elementary step BH$_{3}$* + F* ⟶ BH$_{2}$* + HF* on F-precovered Mo(110) at 10.7 F per nm², 1.12 nm² cell
functional: rev-vdW-DF2
remark: this method missed its lab check on clean surfaces' barriers; the layer has a lower arrangement that the search missed; the layer rearranges into a higher form than its reference, and a lower one may exist
TS energy shift, covered minus clean surface, gas-referenced: 0.60 eV

reaction Ru(chd)(CO)3* + O* → Ru(cyclo[CH2CHCHCHCHCH])(CO)3* + OH* on Ru(0001) precovered with 7.5 O per nm², 1.59 nm² cell, chd: 1,3-cyclohexadiene
functional: optB88-vdW//rev-vdW-DF2
remark: the same calculation in rev-vdW-DF2 missed its lab check on clean surfaces' barriers; the clean surface's cell may differ in width
TS energy shift, covered minus clean surface, gas-referenced: 1.54 eV